| Crystal | Space group | Case | Functional | Result |
|---|---|---|---|---|
| orthorhombic Mo<sub>5</sub>N<sub>4</sub> | Pnma, No. 62 | spin-paired calculation | DFT (r2SCAN) | density 9.22 g/cm³; atomisation energy per atom 5.72 eV atom⁻¹; DOS at the Fermi level 0.398 per eV per atom |
| orthorhombic Ca<sub>2</sub>In<sub>2</sub>O<sub>5</sub> | Cmcm, No. 63 | spin-paired calculation | DFT (r2SCAN) | formation energy from the elements -2.45 eV atom⁻¹ |
| orthorhombic BaGd<sub>2</sub>O<sub>4</sub> | Pnma, No. 62 | - | hybrid DFT (HSE06) | theoretical direct gap E<sub>g</sub>^dir 4.68 eV; theoretical energy gap including spin-orbit interaction 4.66 eV |
| triclinic Ba<sub>3</sub>Pb<sub>2</sub>Sn<sub>2</sub>Ge<sub>2</sub> | P-1, No. 2 | - | r2SCAN+rVV10 | bulk modulus B<sub>0</sub> 41 GPa |